DFT results

Within HSE06, Cu2Al3 in P-3m1 (+2% uniaxial strain along [11-20]) is found to have a volume per atom of 14.9 Å³ per atom.